Computed values

We ran GGA-PBEsol on a single Al adatom on the Al_0.75Mn_0.25 surface alloy on Al(111) (alloyed in the top layer only) (remark: not checked against measurements; the adatom is metastable, as it's lower once it enters or rearranges the surface; a lower route may have been missed; the adatom is partly embedded, or the surface buckles under it; the added element's arrangement is assumed) and found that its activation energy for adatom hopping along the easiest direction is 1.127 eV.
When the aqueous conversion of [Mg(C5H7O2)(OH)(H2O)3] (octahedral, singlet, ligand bound by 2 carbonyl O) to [Mg(C5H7O2)(OH)(H2O)] (tetrahedral, singlet, ligand bound by 2 carbonyl O) (balanced by liquid water; ligand, in any protonation state: acetylacetonate) is calculated with ωB97M-V/SMD//B3LYP-D4 with no outer waters (remark: not checked against measurements), the Gibbs energy change under standard-state conditions at 25 °C is 14.5 kJ/mol.
We ran BEEF-vdW on rev-vdW-DF2 geometries on an ordered monolayer of the silanetriol C7H10O3Si (O-H* + R-Si(OH)3 → O-Si(OH)2R* + H2O, R = benzyl) on α-quartz SiO2(0001) with 9.7 geminal silanols per nm² (4.87 molecules per nm², 2 per cell) (remark: this kind of calculation missed its lab check; such changes were mostly too negative; the silanes aren't cross-linked; includes a rearrangement of the surface) and found that its WF shift vs. uncoated substrate (flat-band vacuum-level step) is -0.40 eV.
When the polar Pca2₁ phase of HfO$_2$ with 6.25 cat.% Sc and compensating vacancies on 1.56% of O sites ((001) film under +2% biaxial strain, one quasirandom Hf$_{30}$Sc$_2$O$_{63}$ supercell, lowest of the unconstrained polarization-reversal paths found, 32 f.u. reversed) is calculated with GGA-PBEsol (remark: not checked against measurements; the path passes a structure below both polar states), the ferroelectric switching barrier is 12.7 meV per formula unit.